Simulation summary

Calculations on GaAlBP3 (space group P3m1, trigonal) with r2SCAN meta-GGA yield a unit-cell parameter a of 3.649 Å and a cell length c of 9.103 Å.
Calculations on ZrRh (space group Cmcm) with RPA@r2SCAN yield an enthalpy of formation of -0.82 eV/atom.
Calculations on the (010) surface of NbCuSn (space group Pnma) (3.9 Å film) with HSE06 hybrid DFT yield a N(E) within ~0.2 eV of EF of 0.440 states/eV per atom.
With DFT (PBEsol), we obtain for La6AgAuO12 (space group C2/m, monoclinic) an enthalpy of formation of -2.77 eV/atom.